First-principles data

the (0 1 0) orthorhombic Zn2Ge5N8 surface (#31) was studied in DFT-r2SCAN, where its surface energy σ equals 1.25 J/m^2.
tetragonal KBa3Hf2Nb2O12 (#123) was studied in r²SCAN+rVV10, where its volumetric mass density equals 7.11 g/cc, its E_compound − E_competing phases equals 12 meV/atom, its E_coh equals 6.81 eV/atom and its total DOS at the Fermi energy equals 0.10 per eV per atom.
the (11-20) hexagonal La4YbSi3O13 surface (#173) was studied in DFT-r2SCAN, where its surface energy σ equals 1.37 J/m^2.
Within r²SCAN+D4, trigonal AlSi3Te6 (#149) is found to have a volumetric mass density of 5.05 g/cc, an E_compound − E_competing phases of 66 meV/atom and a total DOS at the Fermi energy of 0.37 per eV per atom.
Within DFT-r2SCAN, the (0 0 1) tetragonal ErScZr2Ru4 surface (#99) is found to have a surface energy σ of 2.16 J/m^2.
Within DFT-r2SCAN, orthorhombic ScHfTe3 (#44) is found to have an incompressibility of 44 GPa.
Within r²SCAN+D4, the (0 0 1) facet of anorpiment (As2S3) is found to have a surface energy σ of 0.13 J/m^2.
Within r²SCAN+U, the (110) surface of MgFe2O4 (Fd-3m) is found to have a surface energy σ of 1.62 J/m^2.
triclinic FeSb2O(O3)F11 (#1) was studied in r²SCAN+U+rVV10, where its largest local moment equals 3.82 Bohr magnetons, its spontaneous magnetization equals 0.00 T and its energy change from FM to the most stable non-FM ordering equals -4 meV per magnetic atom.
Within DFT-r2SCAN, monoclinic CaPb3Dy2Ta2O12 (#7) (remark: 4f moments left out) is found to have a total magnetic moment per atom of 0.00 Bohr magnetons per atom.
rhombohedral InPF6 (#148) was studied in DFT-r2SCAN, where its shear modulus μ equals 6 GPa and its Young's modulus of elasticity equals 16 GPa.
Y2Mg3Ru (P4/mmm) was studied in DFT-r2SCAN, where its shear modulus μ equals 32 GPa and its Young's modulus of elasticity equals 80 GPa.
the (1 1 0) cubic ThAu2Sn surface (#225) was studied in DFT-r2SCAN, where its work function Φ equals 4.16 eV.
Within r²SCAN+rVV10, the (1 1 1) tetragonal MgHf9Ga2Sb4 surface (#121) is found to have a surface energy σ of 1.79 J/m^2.
Within DFT-r2SCAN, monoclinic MoCrP4 (#8) is found to have an atomic volume of 13.6 A^3/atom.
Na2LaAg(BO3)2 (P21/c) was studied in DFT-HSE06, where its computed minimum direct band gap equals 4.66 eV and its E_compound − E_competing phases equals 15 meV/atom.